DFT results

According to r2SCAN+rVV10, La3SbSe6 [Cmc2_1] has a computed least direct gap of 1.44 eV.

At the r2SCAN-L level, OsAl2 [I4/mmm] shows a computed least direct gap of 1.32 eV.